First-principles data

a 10-cation-layer free-standing slab of F-43m zinc blende ZnO bounded by (110) faces (indexed on a 4.5 × 4.5 × 4.5 Å cell, 2×2 cell, with 6 H2O taken up on each face per 58 Å² cell) was studied in r2SCAN+rVV10 (remark: not checked against measurements), where its surface stress along the cell's 6.43 Å edge (positive if tensile) equals 1.19 N/m, its surface stress perpendicular to the cell's 6.43 Å edge (positive if tensile) equals 0.03 N/m and its magnitude of the shear surface stress along the cell's 6.43 Å edge equals 0.48 N/m.